Computed values

At the optB88-vdW//rev-vdW-DF2 level, the reaction WF5* → WF4* + F* on W(110) (remark: this method puts whole depositions too far uphill) shows a reaction energy for separately adsorbed reactants and products of -0.55 eV. At the r2SCAN+rVV10//rev-vdW-DF2 level, the reaction Ni(iPr-amd)2* → Ni(CH3CH(CH3)NC(CH3)NC(CH3)CH3)(iPr-amd)* + H* on Al/Ni-terminated NiAl(110) precovered with 2.4 CH3 per nm² (1.64 nm² cell, iPr-amd: N,N'-diisopropylacetamidinate) (remark: the same calculation in rev-vdW-DF2 missed its lab check on clean surfaces' barriers; the surface itself rearranges) shows a saddle-point energy with respect to the gaseous reactant of -1.06 eV. At the r2SCAN level, an O atom (bonded to 2 Ga and 1 Zn; 3.38 Å from the defect) at interstitial H (charge -1; as H on metal; nearest metals In at 1.7 Å, Ga at 3.1 Å, Ga at 3.5 Å, Zn at 3.7 Å and Ga at 3.7 Å) in low-density a-InGaZnO$_4$ (ρ = 5.24 g/cm³) (remark: not checked against measurements; a learned potential made the glass; usually not the lowest form at this charge; without the cell's charged background, about 0.2 eV higher per unit of positive charge; with the core hole its sign may differ) shows an initial-state O 1s core-level binding energy shift relative to the O average in the defect-free film of -0.37 eV and an initial-state contribution to the O 1s binding energy shift, referenced to the same atom with no defect present of 0.12 eV. According to optB88-vdW//rev-vdW-DF2, the reaction N2H4* → 2 NH2* on Rh(111) (remark: not checked against measurements) has a reaction energy for separately adsorbed reactants and products of -1.33 eV. At the rev-vdW-DF2 level, the reaction Al(dmap)Cl* → Al(dmap)* + Cl* on Al-terminated θ-CuAl2(001) (dmap: 1-dimethylamino-2-propoxide) (remark: this method missed its lab check; the surface itself rearranges; an earlier saddle may be higher) shows an activation barrier relative to the adsorbed reactant of 0.49 eV. According to ωB97X-D3(BJ), gaseous FeCl(CO)4⁻ (singlet, anion of: tetracarbonylchloroiron) has a distance between the iron and chlorine atoms of 2.365 angstrom, a shortest central atom–ligand distance d(Fe–C) of 1.748 angstrom, a max. central atom-ligand distance d(Fe-C) of 1.797 angstrom, a smallest ∠(C–Fe–C) of 93 °, a widest C–Fe–C angle of 120 ° and a smallest C–Fe–Cl valence angle of 87 °. At the RPBE//rev-vdW-DF2 level, Al(iPr-amd)(CH3) adsorbed on Cu(111) (iPr-amd: N,N'-diisopropylacetamidinate) (remark: the same calculation in rev-vdW-DF2 missed its lab check) shows a formation energy relative to Al(s), CH$_4$(g), NH$_3$(g) and H$_2$(g) of 8.23 eV. At the transition-state theory on optB88-vdW//r2SCAN+rVV10 level, tricarbonyl(trimethylenemethane)ruthenium adsorbed on a full inhibitor layer of isopropanol (bound by iPrOH → C3H7O* + ½ H2; 3.8 per nm²) on bare Ru(0001) (1.57 nm² cell, gas at 10 Pa) (remark: not checked against measurements; it binds more strongly between the inhibitors; with estimated vibrations) shows a log10 of the equilibrium fractional coverage of the molecular (non-dissociated) precursor state at 250 °C, ignoring its reactions of -8.8. At the PBEsol level, polar orthorhombic (Pca21) Hf0.5Zr0.5O2 with Y on 6.25% of the cation sites and F on 3.12% of the anion sites (stress-free, one quasi-random Hf15Zr15Y2O62F2 cell) (remark: not checked against measurements) shows a mean high-frequency relative permittivity of 5.19. According to r2SCAN+rVV10, a free-standing (111) film of 5 cation layers cut from polar orthorhombic (Pca21) HfO2 (polar axis c, with 3 H2O taken up on each face and 1 × (H⁺ taken off on the positive face and H⁺ added on the negative face) per 45 Å² cell) (remark: not checked against measurements) has an effective CN in cation plane 1, counted from the surface toward which the polarization points of 6.5, an effective CN in cation plane 2, counted from the surface toward which the polarization points of 6.7, an effective CN in cation plane 3, counted from the surface toward which the polarization points of 6.8, an effective CN in cation plane 4, counted from the surface toward which the polarization points of 6.8 and an effective CN in cation plane 5, counted from the surface toward which the polarization points of 6.7. At the r2SCAN level, an O atom (bonded to 2 In and 2 Zn; 2.71 Å from the defect) at an O vacancy holding one H (charge +1; as H on metal; the missing O was bonded to 1 In, 1 Ga and 2 Zn; nearest metals Zn at 1.9 Å, Zn at 1.9 Å, In at 2.3 Å, Ga at 2.9 Å and Ga at 3.6 Å) in amorphous 1:1:2 indium-gallium-zinc oxide (remark: such values missed their lab check; a learned potential made the glass) shows an electric quadrupole coupling constant C_Q of the O-17 nucleus of -1.82 MHz and an electric field gradient asymmetry parameter of 0.40. At the r2SCAN + transition-state theory level, missing oxygen atom in amorphous In-Zn oxide with an In-to-Zn atomic ratio of 1:3 (mean over samples) (remark: a learned potential made the glass; not checked against measurements) shows a log10 of the effective defect diffusivity in cm²/s at 100 °C, Fermi level at the conduction band minimum, including trapping at charge 0 of -17.8, a log10 of the effective defect diffusivity in cm²/s at 200 °C, Fermi level at the conduction band minimum, including trapping at charge 0 of -14.3, a log10 of the effective defect diffusivity in cm²/s at 300 °C, Fermi level at the conduction band minimum, including trapping at charge 0 of -12.0 and a log10 of the effective defect diffusivity in cm²/s at 400 °C, Fermi level at the conduction band minimum, including trapping at charge 0 of -10.5. According to HISS, the Si vacancy (VSi) in sinoite (N$_2$OSi$_2$) (net spin 0 μB at charge -2 and 1 μB at charge -3, in a metastable form at charge -2) (remark: a lower electronic state was found; other motions may carry the capture; the carrier changes its orbital on the way; one vibration describes it poorly; such barriers missed their lab check, and real ones can be far lower) has a Marcus-theory energy barrier to hole capture, initial charge -3 of 0.03 eV. According to HSE06 on r2SCAN+rVV10 geometries, the polar Pca2₁ phase of Hf$_{0.5}$Zr$_{0.5}$O$_2$ with 12.5 cat.% Y and compensating vacancies on 3.12% of O sites ((001) film at 0% biaxial strain, one quasi-random Hf14Zr14Y4O62 cell) (remark: not checked against measurements) has a computed bandgap energy (counting any defect levels) of 5.32 eV. According to harmonic transition-state theory on r2SCAN+rVV10//rev-vdW-DF2, the elementary step *SiO → *O + *Si on Ir(111) (remark: the same calculation in rev-vdW-DF2 missed its lab check on barriers) has a log10 of the forward rate coefficient in s⁻¹ at 200 °C of -3.0, a log10 of the forward rate coefficient in s⁻¹ at 300 °C of -0.3, a log10 of the forward rate coefficient in s⁻¹ at 400 °C of 1.6, a base-10 logarithm of the per-site reverse rate constant in s⁻¹ at 300 °C and unit coverages of 4.6 and a log10 of the probability of reaction per surface impingement from the gas at 300 °C of 0.0. According to PBEsol on HSE06 geometries, the Si–In complex ($\mathrm{Si_{i}}$–$\mathrm{In_{Si}}$) in Si-I (charge 0, spin 1/2, about Cs symmetry, nucleus: Si with 4 Si at 2.36 to 2.37 Å, 4.35 Å from the atom with the most spin, mean of 2 alike) (remark: probably depends on the cell's size; the isotropic part lacks core polarization) has an isotropic part of the ²⁹Si hyperfine tensor of -53.4 MHz and a b(²⁹Si) (A∥ = a + 2b) of -0.61 MHz.